indium gallium aluminum antimonide (In2GaAlSb4) (Cm) by GW (G0W0@HSE06) -> calculated band gap 0.77 eV
β-BaHfO8P2 by PBEsol -> elastic tensor component C33 82.40 GPa, elastic tensor component C44 43.16 GPa, ν (Hill average) 0.251, polycrystalline P-wave velocity 5.206 km/s, vt (polycrystal) 3.004 km/s, Debye temperature ΘD from the average sound velocity 403.6 K